[HSE06] hexagonal La2O3, V_O-V_O pair, charge -2, spin 1, on the O site with 6 La at a mean 2.73 Å and the O site with 4 La at a mean 2.39 Å, about Cs symmetry, nucleus: La with 5 O at 2.35 to 2.88 Å, 3.81 Å from the atom with the most spin, mean of 2 alike (remark: hardly checked against measurements for such a metal; the orbital term is left out, and may be large; the isotropic part lacks core polarization): ¹³⁹La Fermi contact hyperfine coupling = -4.54 MHz, lanthanum-139 axial hyperfine parameter b (with A∥ = a + 2b) = 8.31 MHz
[r²SCAN+rVV10] one Sc atom adsorbed on free-standing monolayer h-BN perforated by a six-atom (one-ring) hole (remark: not checked against measurements; the atom falls into the opening, which then holds it; leaving the opening costs more): through-sheet diffusion barrier from where the atom lands = 0.00 eV
[PBEsol] sulfur solute at the Σ11[1-10](332) symmetrical tilt grain boundary in face-centered cubic copper, one solute atom per 1.20 nm² (remark: the same calculation in r2SCAN missed its lab check): E_seg at the most favorable segregation site, relative to a substitutional site in bulk Cu (negative if bound) = -0.63 eV
[RPBE//rev-vdW-DF2] CH2C adsorbed on Ir(111) precovered with 7.8 O per nm², 1.03 nm² cell (remark: the same calculation in rev-vdW-DF2 missed its lab check on clean surfaces): formation energy relative to CH4(g) and H2(g) = 3.23 eV, adsorption energy penalty vs. the clean surface (positive = weaker binding) = 1.14 eV
[r²SCAN+rVV10] 3R-MoS2 (space group R3m, no. 160), point defect B_Mo: Bader charge of the B atom in charge state 0 = 1.58 e, Bader charge of the B atom in charge state -2 = 1.57 e
[r2SCAN] amorphous InGaZnO_x (In/Ga/Zn molar ratio 1/3/2), O atom (bonded to 1 In and 2 Ga; 3.97 Å from the defect) at an O vacancy (charge +2; the missing O was bonded to 2 In and 2 Zn; nearest metals In at 2.0 Å, In at 2.2 Å, Zn at 2.7 Å, Zn at 3.2 Å and Zn at 3.7 Å) (remark: such values missed their lab check; a learned potential made the glass): oxygen-17 quadrupolar coupling C_Q = 2.11 MHz, quadrupolar asymmetry parameter ηQ = 0.22
[rev-vdW-DF2] reaction Ru(EtCp)2* → Ru(cyclo[C(CHCH3)CHCHCHCH])(EtCp)* + H* on Ru(0001) precovered with 7.5 NH per nm², 1.59 nm² cell (remark: this method missed its lab check on clean surfaces' barriers; any barrier to entering the layer is left out): apparent activation barrier, referenced to the gas-phase reactant = 0.08 eV
[DD-r²SCAN] α-Al2O3 (space group R-3c, no. 167), point defect Cr_Al, net spin 3 μB at charge 0 and 4 μB at charge -1 (remark: from an extrapolated curve; such barriers missed their lab check, and real ones can be far lower): classical electron capture barrier at charge 0 from the configuration coordinate diagram = 0.36 eV
[PW6B95-D3(BJ)//ωB97X-D3(BJ)] ligand redistribution MoO2Br2(g) + BCl3(g) → MoO2BrCl(g) + BBrCl2(g) (remark: not checked against measurements): H(products) − H(reactants) at 298 K = 17.5 kJ mol⁻¹
[HSE06//r²SCAN+rVV10] hydroxylated anatase TiO2(001) with 4.7 singly coordinated OH per nm², after adsorbing 4.7 HCl per nm², 1.28 nm² cell: vacuum potential energy step change from the unmodified surface, relative to the deep-slab potential = 0.54 eV
[PBEsol] NaTaO3 (perovskite), (001) film at -1% biaxial strain, space group Pnma, pseudocubic axes a ≤ b, single domain at 0 K and fixed strain (remark: the same calculation in r2SCAN+rVV10 missed its lab check; the soft mode is very sensitive to the pseudopotentials): relative permittivity normal to the film between −1 and +1 MV/cm = 167, induced out-of-plane polarisation at a field of 1 MV/cm = 14.67 μC cm⁻², stored energy density at an out-of-plane field of 1 MV/cm = 5.77 J/cm³
[r²SCAN+rVV10 with HSE06 band edges] monoclinic As2Se3 (space group P2_1/c, no. 14), point defect Mg_As, on the 4e site with 3 Se neighbours at a mean 2.42 Å (remark: this method missed its lab check): (+1/-1) thermodynamic transition level above the valence band edge = 0.55 eV, (+1/-1) thermodynamic transition level below the conduction band edge = 1.45 eV
[LAK on r²SCAN geometries] low-density a-InGaZnO4 model with ρ = 5.53 g·cm⁻³, In atom (bonded to 5 O; 3.89 Å from the defect) at an O vacancy holding two H (charge +2; as one H on metal and a hydroxyl; the missing O was bonded to 1 In, 1 Ga and 1 Zn; nearest metals Zn at 1.9 Å, In at 2.1 Å, Ga at 2.7 Å, Zn at 3.4 Å and Zn at 3.4 Å) (remark: such values missed their lab check, which had only other elements; a learned potential made the glass; the sign means little, as η is near 1): ¹¹⁵In C_Q = 240 MHz
[RPBE//rev-vdW-DF2] the reaction MoO2(acac)* → MoO(acac)* + O* on Mo(321), acac: acetylacetonate: activation energy from the adsorbed reactant = 0.11 eV
[PBEsol] anatase TiO2:Sn (3 Sn_Ti per 8 f.u.), one quasi-random cell, stress-free, space group P2, the ideal anatase cell's axes a ≤ b, single domain at 0 K and fixed strain (remark: the same calculation in r2SCAN+rVV10 missed its lab check): lowest principal static dielectric constant = 18.0, intermediate principal static relative permittivity = 43.9, static relative permittivity εr (maximum principal value) = 57.8
[transition-state theory on optB88-vdW//r²SCAN+rVV10] clean (100)-oriented TiN surface, MoCl5 adsorbed on a full inhibitor layer of 1,2,4-triazole (bound by triazole → C2H2N3* + ½ H2; 5.6 per nm²), 1.78 nm² cell (remark: not checked against measurements; its electronic state is in doubt; with estimated vibrations): Arrhenius parameter Ea of molecular desorption at 400 °C = 1.35 eV, base-10 logarithm of the rate constant for desorption of the intact molecule in s⁻¹ at 250 °C = 6.3, base-10 logarithm of the rate constant for desorption of the intact molecule in s⁻¹ at 400 °C = 9.2, base-10 logarithm of the rate constant for desorption of the intact molecule in s⁻¹ at 550 °C = 11.0
[r2SCAN] monoclinic ZrO2 (space group P21/c), Te on O's site, on the O site with 3 Zr neighbours at a mean 2.09 Å, net spin 1 μB at charge +3 and 0 μB at charge +2, in a metastable form at charge +3 (remark: it has rearranged away from the named sites; one charge is never the lowest (negative U); such barriers missed their lab check, and real ones can be far lower): classical electron capture barrier at charge +3 from the configuration coordinate diagram = 1.16 eV, activation barrier for capture of an electron at charge +3, Marcus model = 1.22 eV
[r²SCAN+rVV10 with PBEsol's Born charges and ε∞] rutile-structured TiO2, (101) film strained 25% of the way to the lattice of SnO2, space group P1, the ideal rutile cell's axes, single domain at 0 K and fixed strain (remark: this method missed its lab check; its symmetry isn't settled; undoped rutile TiO2 comes out much too soft): relative permittivity normal to the film between −1 and +1 MV/cm = 313, through-thickness polarization induced by a 1 MV/cm field (polarity with the weaker response) = 27.51 μC cm⁻², out-of-plane Wst at 1 MV/cm (stiffer field polarity) = 11.66 J/cm³
[DD-RSH-CAM] h-BN (space group P6_3/mmc, no. 194), point defect Sr_B: shortest Sr–N bond length, q = +1 = 2.39 Å, off-center distance of the Sr dopant, charge state +1 = 1.39 Å, shortest Sr–N bond length, q = 0 = 2.27 Å, off-center distance of the Sr dopant, charge state 0 = 1.22 Å, shortest Sr–N bond length, q = -1 = 2.25 Å, off-center distance of the Sr dopant, charge state -1 = 1.15 Å
[rev-vdW-DF2] H2O adsorbed on the Ni/Si termination of NiSi(111): minimum bond length from adsorbed-species oxygen to surface silicon = 1.99 Å, d_O–H of the adsorbed species = 0.99 Å
[RPBE ΔSCF on r²SCAN+rVV10 geometries] bare W(110) surface, surface W atom (bonded to 10 W, and to Cl of the adsorbate; level with the adsorbate-free surface's top heavy atom; one of 6 alike) beside intact adsorbed MoCl5, coverage 0.88 per nm² (remark: its lab check passed, but had no case like this; may be in another magnetic state; at best metastable, as a reacted form is lower): W 4f7/2 XPS peak position on a Fermi-referenced binding-energy scale calibrated with one measured line = 31.23 eV, tungsten 4f7/2 core-electron binding energy shift (ΔCEBE) from the same level in the substrate = -0.16 eV
[HSE06 (partly with r²SCAN force constants) + T-matrix and Boltzmann transport] 3C-SiC, point defect Zr_C, charge +2, Zr relaxed off the site, like an interstitial beside a vacancy, no free-carrier scattering, 1e20 defects/cm³ (remark: the same calculation in r2SCAN missed its lab check on dopants that give free carriers; from a small supercell, whose images affect the defect strongly): mean phonon-defect scattering rate at 2 THz (mass perturbation only) = 0.64 ns⁻¹, mean phonon-defect scattering rate at 3 THz (mass perturbation only) = 4.5 ns⁻¹, mean phonon-defect scattering rate at 4 THz (mass perturbation only) = 26 ns⁻¹, mean phonon-defect scattering rate at 6 THz (mass perturbation only) = 330 ns⁻¹, mean phonon-defect scattering rate at 8 THz (mass perturbation only) = 99 ns⁻¹, mean phonon-defect scattering rate at 12 THz (mass perturbation only) = 65 ns⁻¹
[HISS] zincite (ZnO), point defect N_O, net spin 1 μB at charge 0 and 0 μB at charge -1 (remark: this level is far from its measurements; such values missed their lab check): E(q = 0, Req of q = -1) − E(q = 0, Req of q = 0) = 0.84 eV, S (q = 0, from the q = -1 geometry) = 24, 1D effective phonon energy ħΩ, charge 0, 0/-1 CCD = 30 meV, E(q = -1, Req of q = 0) − E(q = -1, Req of q = -1) = 1.00 eV, S (q = -1, from the q = 0 geometry) = 23, 1D effective phonon energy ħΩ, charge -1, 0/-1 CCD = 39 meV
[rev-vdW-DF2] surface-bound CHC on the mixed Al/Ru-terminated (110) plane of RuAl, 1.01 nm² cell: electron work function at a surface coverage of 1.0 nm⁻² = 4.85 eV, mean atoms-in-molecules (Bader) net charge per adsorbate at 1.0 per square nanometre = -1.44 e, electron work function at a surface coverage of 2.0 nm⁻² = 4.80 eV, mean atoms-in-molecules (Bader) net charge per adsorbate at 2.0 per square nanometre = -1.45 e, electron work function at a surface coverage of 3.0 nm⁻² = 4.76 eV, mean atoms-in-molecules (Bader) net charge per adsorbate at 3.0 per square nanometre = -1.46 e